Simulation summary

We ran HSE06 on the (311) surface plane of L12 Ir3Ti (film thickness 3.5 Å) (remark: doubtful: it includes the strain energy of another functional's geometry) and found that its surface formation energy is 3.35 J m⁻².